DFT results

magnesium mercury selenide (Mg₃HgSe₄) [Pmn2₁], (100) facet, MgHgSe₂-terminated, with Mg₂Se₂ beneath, from the bulk band edges by hybrid DFT (HSE06) → ionization potential 6.68 eV
Sr₅Si₂N₆ [C2/c], (110) facet, N-terminated, with Sr beneath, from the bulk band edges by DFT (r2SCAN) → ionization potential 2.28 eV